Computed values

Formula  Space group  Case  Method  Result
La3YO6  R-3  at 600 K  r2SCAN meta-GGA  κ_L,a 3.9 W m-1 K-1; lattice contribution to the b-axis thermal conductivity 3.9 W m-1 K-1; lattice part of the thermal conductivity along c 3.3 W m-1 K-1
orthorhombic europium trifluoride  -  -  r2SCAN meta-GGA  phonon contribution to the Helmholtz free energy (T = 50 K) 46 meV/atom; phonon contribution to the Helmholtz free energy (T = 100 K) 44 meV/atom; phonon contribution to the Helmholtz free energy (T = 200 K) 31 meV/atom; phonon contribution to the Helmholtz free energy (T = 298 K) 10 meV/atom; phonon contribution to the Helmholtz free energy (T = 600 K) -97 meV/atom; phonon contribution to the Helmholtz free energy (T = 1000 K) -296 meV/atom
sodalite-type Ga3Na4Ge3O12Cl  -  -  HSE06 hybrid DFT  electronic part of the relative permittivity (ε_el) 2.41; n 1.55; optical anisotropy Δn 0.000; R (below E_g) 0.047; electronic contribution to the polarizability 28.9 Å³ per formula unit
VZrKF7  Pnna  -  r2SCAN+U and HSE06  electronic part of the relative permittivity (ε_el) 2.27; ionic permittivity 5.28; n 1.51; optical anisotropy Δn 0.021; R (below E_g) 0.041; electronic contribution to the polarizability 9.99 Å³ per formula unit